Computed values

* tetragonal MoCo$_{2}$Al (P4/mmm): GGA-PBE K$_{0}$ 217 GPa